Simulation summary

Q: What does r2SCAN give for Fe₁₁Si (Cmmm) (remark: doubtful)?
A: The minimum optical phonon frequency ω_min at the Γ point (imaginary modes negative) is 123.2 1/cm.